Computed values

With r2SCAN+rVV10, we obtain for a surface W atom (bonded to H and 10 W, and to Si of the adsorbate; level with the adsorbate-free surface's top heavy atom; one of 2 alike) beside reacted SiH3(NiPr2) (split into C6H16NSi (on W) and H (on W)) on adsorbate-free W (110) facet (areal coverage of 0.88 per square nanometer) (remark: other products may be lower) a tungsten–hydrogen bond length of 1.82 Å, a shortest W–W bond length of 2.71 Å, a longest W-W bond distance of 3.18 Å and a r(W_surf–Si_ads) of 2.55 Å.